Calculated properties

crystal  case  method  remark  harmonic normal-mode frequency [cm^-1]  harmonic wavenumber after deuteration (H → D) [cm^-1]
α-cristobalite SiO2(101) surface with 4.9 single silanol groups per nm²  band of the antisymmetric Mo-Cl stretch of Cl bonded to Mo (one mode per cell) at the reacting site before the step O-MoCl4* + BEt3 → O-MoEtCl3* + BEt2Cl (earlier: MoCl5 binds at O-H and loses Cl as HCl), 1.6 nm² cell  r2SCAN+rVV10  such values missed their lab check in r2SCAN+rVV10; less sure, as it couples to atoms that were held  429  435